{"compound": "a-C:H network whose H atomic fraction is 36% (represented by C96H54)", "system": "reaction C=C + H2O → C(OH)-CH of one molecule with one C=C bond, at one 1.33 Å bond picked as typical, with the attacked C bonded to 3 C, and the double bond's other C to 3 C at angles of 108° and 125° to the bond", "method": "rev-vdW-DF2 on r²SCAN+rVV10 geometries", "remark": "the same calculation in r2SCAN+rVV10 missed its lab check on reaction energies; the glass is a bond-switching model", "reaction energy (from the free gas and the empty glass, negative if favourable) [eV]": 0.60}